Pb3ZrTi2O9 [No. 35] / PBE / calculated maximum bandgap in the neighbourhood of the Fermi energy: 2.224 eV / calculated occupied-unoccupied gap: 2.224 eV